| Crystal | Space group | Case | Theory | Result |
|---|---|---|---|---|
| Sc5CuSe4 | I4/m | - | DFT-r2SCAN | bandwidth of hyperbolic dispersion 0.00 eV; average interband ε₂ between 800 and 2500 nm 27 |
| Al3Pt4Ca2Ge | P-4m2 | - | DFT-r2SCAN | calculated bandgap energy 0.00 eV |
| UBaK2Se4 | P2/m | - | r2SCAN+rVV10 shifted to the HSE06 gap | refractive index at 589 nm at 32° to the c axis 2.09; n(589 nm) at 14° from the a axis 2.28; nb(589 nm) 2.28 |
| ordered K0.5Na0.5SH | C2/m | - | r2SCAN+rVV10 shifted to the HSE06 gap | refractive index along the c axis at 589 nm 1.79; nb(589 nm) 1.81; na(589 nm) 1.84 |
| CuNiSrSi | P-3m1 | - | DFT-r2SCAN | Sr-site Vzz -8.29 ×10²¹ V/m²; quadrupole asymmetry parameter for strontium 0.00; unsigned quadrupole coupling constant (QCC) of Sr 61.2 MHz; Sr NQR frequency ν_NQR (highest line) 10.2 MHz; Ni-site Vzz 4.36 ×10²¹ V/m²; quadrupole asymmetry parameter for nickel 0.00 |
| Sn3Au3Sr | Pmmn | 119Sn Mössbauer spectrum | DFT-r2SCAN | ⟨δ⟩ relative to CaSnO3 or SnO2 2.26 mm/s |
| Cs2SCl4 | I4/mmm | - | DFT-HSE06 | calculated minimum vertical gap between the valence and conduction bands 3.58 eV; calculated Eg^SOC 3.55 eV |
| V2ZrScO6 | P1 | - | r2SCAN+U | spacing between the uppermost valence band and the next one of like spin 0.06 eV |